DFT results

reaction Ni(iPr-dad)2* → Ni(CH3CH(CH3)NCHCHNC(CH3)CH3)(iPr-dad)* + H* on Al/Ni-terminated NiAl(110) precovered with 0.6 iPr-dad per nm², 1.64 nm² cell, iPr-dad: 1,4-diisopropyl-1,4-diazabutadiene | rev-vdW-DF2 | C-H separation at the saddle point for the dissociating bond: 1.88 Å | magnitude of the imaginary vibrational wavenumber at the saddle point, slab kept rigid: 256 cm^-1 | q_ads(TS), net Bader charge: -0.39 e | zero-point energy correction to the forward activation energy: -0.18 eV